First-principles data

compound  symmetry  system  theory  result
CsCuO (cesium copper oxide)  Cmcm  -  r2SCAN  softest optical mode frequency at q = 0 (negative if unstable) 44.63 cm⁻¹; average κL at 300 K 1.439 W m-1 K-1; isotropic average of the lattice thermal conductivity tensor at 300 K in the absence of isotopic disorder 1.453 W m-1 K-1
Sr2LaBiO6 (strontium lanthanum bismuth oxide)  R-3  -  PBEsol  softest optical mode frequency at q = 0 (negative if unstable) 95.30 cm⁻¹; one-third of the trace of the high-frequency dielectric tensor 4.655; orientationally averaged refractive index in the long-wavelength limit 2.158; optical anisotropy Δn (ne − no) -0.034
MgCuAl  Imma  at 10 GPa  HSE06  softest optical mode frequency at q = 0 (negative if unstable) 115.8 cm⁻¹
YGaO3  R-3c  -  MACE-MPA-0+D3(BJ) (machine-learned potential)  softest optical mode frequency at q = 0 (negative if unstable) -89.91 cm⁻¹